First-principles data

compound	symmetry	case	theory	remark	result
Ti6MoCo5	C2/m, No. 12	aluminum substituting for cobalt (Al_Co) (site 2 of 3), sublattice concentration 1/15	r2SCAN+rVV10	doubtful: the cells may be in different spin or electronic states, so their differences needn't come from the stated change	mean density of states in a window of roughly ±0.4 eV centred on EF 0.585 states/eV per atom; total spin magnetic moment of the cell 8.72 μ_B
Zr2TiSnTe8	P2/m, No. 10	iodine substituting for tellurium (I_Te) (next to 1 Sn, 1 Ti and 1 Zr), sublattice concentration 1/16	rVV10	-	mean density of states in a window of roughly ±0.4 eV centred on EF 0.453 states/eV per atom